First-principles data

crystal, system, functional, remark, C_Q(¹¹⁵In) [MHz]
low-density amorphous InGaZnO4 (5.53 g/cm³), "In atom (bonded to 5 O at 2.04 to 2.21 Å), defect-free, quenched sample 8", HSE06 on r2SCAN geometries, "such values missed their lab check, which had only other elements; a learned potential made the glass; the sign means little, as η is near 1", -243